First-principles data

- adsorbate-free Mo(110) against non-crystalline Si3N4 with 4.3 NH2 and 4.3 NH per square nanometre, initial uptake of bis(tert-butylimido)bis(dimethylamido)molybdenum after the inhibitor pyridine (100 Pa; a layer with a one-molecule gap in each cell wherever it stays), precursor supplied at 10 Pa: transition-state theory on r²SCAN+rVV10 (no better than guessing on published processes) (remark: this method missed its lab check on sticking probabilities; first steps on ideal surfaces, not a film's selectivity; one patch of a glass that a learned potential made; the limits are for a further step that takes 1 s or no time; the slab has a lower form; this approach missed its lab check on selectivity; uptake on Mo(110) is rough) lower limit of log_10[R_uptake(Mo(110))/R_uptake(Si3N4)] at 150 °C -21.7, lower limit of log_10[R_uptake(Mo(110))/R_uptake(Si3N4)] at 250 °C -17.8, lower limit of log_10[R_uptake(Mo(110))/R_uptake(Si3N4)] at 350 °C -15.6, maximum log10 ratio of uptake rates, Mo(110) over Si3N4, at 150 °C (upper bound) -16.5, maximum log10 ratio of uptake rates, Mo(110) over Si3N4, at 250 °C (upper bound) -13.5, maximum log10 ratio of uptake rates, Mo(110) over Si3N4, at 350 °C (upper bound) -11.5